DFT results

Calculations on antimonene monolayer in contact with Ti3C2Cl2 with r²SCAN+rVV10 yield a work of separation without relaxation of 0.199 J/m², a vertical separation d_z at the interface of 3.652 Å, a work function Φ of the contact of 4.524 eV and a vacuum level shift on adding the 2D layer of 0.080 eV.
With r2SCAN, we obtain for ReO3 on diamond(111) a specific interface energy γ_i of 1.86 J/m².